Simulation summary

[DFT-PBEsol] Pt4NiCu5 [P4/mmm, no. 123], +2% biaxial strain in the (001) plane: volume = 12.8 Å³/atom